Computed values

β-Ga2O3 (C2/m), vacancy of O, on the O site with 3 Ga neighbours at a mean 1.91 Å, net spin 0 μB at charge +2 and 1 μB at charge +1, in a metastable form at charge +2 / HISS (remark: one charge is never the lowest (negative U); such values missed their lab check) / vertical optical ionization energy, electron to the conduction band, initial charge state +1 3.50 eV
amorphous InGaZnO4 of low density (4.75 g/cm³), H atom (neighbours Zn at 1.77 Å (which has 3 O), In at 1.88 Å (4 O); nearest O at 2.80 and 2.83 Å) at an O vacancy holding one H (charge 0; as H on metal; the missing O was bonded to 1 In, 1 Ga and 1 Zn; nearest metals In at 1.7 Å, Zn at 2.2 Å, Zn at 3.2 Å, In at 3.4 Å and Ga at 3.4 Å) / HSE06 on r2SCAN geometries (remark: a learned potential made the glass; this form is never the stable one in HSE06) / spin-up minus spin-down s-electron count in the atomic PAW sphere 0.005 electrons
reaction [HfCl3(H2O)5]⁺ + Cl⁻ ⇌ [HfCl4(H2O)2] + 3 H2O in aqueous solution / ωB97M-V/SMD//B3LYP-D4 with no outer waters (remark: this method missed its lab check; the method's mean absolute error on like measurements is 8.1 log units) / base-10 logarithm of the binding constant K at 25 °C 11.2 / standard reaction Gibbs energy at 25 °C -64.2 kJ mol⁻¹
Li/Hf co-substituted wurtzite AlN with cation-site fractions of 2.08% Li and 4.17% Hf, zero pressure, one Al45Hf2LiN48 SQS, single-domain state / LDA (remark: not checked against measurements) / piezoelectric constant e33 1.88 C m⁻² / piezoelectric constant e31 -0.70 C m⁻² / piezoelectric constant e15 -0.35 C m⁻² / substrate-clamped piezoelectric coefficient (e31,f) -1.38 C m⁻²
nitrogen incorporated in place of oxygen in an amorphous oxide of In, Ga and Zn in the atomic ratio 3:2:1, in place of an O atom that was bonded to two Ga (1.98, 2.11 Å) and two In (2.12, 2.19 Å) / HSE06 (relaxed in HSE06) (remark: a learned potential made the glass; not checked against measurements, and a related check on crystals missed; the RPA puts such levels lower in energy; one site in one model) / (1−/1+) defect level below the bottom of the conduction band 1.11 eV
an isolated pair of neutral Cu atoms, lowest electronic state found, relative to the separate atoms / scalar-relativistic MP2 (remark: not checked against measurements) / interaction energy at a separation of 1.8 Å -0.721 eV / interaction energy at a separation of 2 Å -1.893 eV
the reaction WO2F* → WO2* + F* on W(110) / RPBE//rev-vdW-DF2 (remark: this method puts whole depositions too far uphill) / ΔE of reaction with adsorbates at infinite separation 0.16 eV
the gas-phase dissociative electron attachment e⁻ + HfF4(PH3) → HfF4⁻ + PH3 / ωB97M-V//ωB97X-D3(BJ) (remark: not checked against measurements) / thermochemical threshold at 0 K 0.01 eV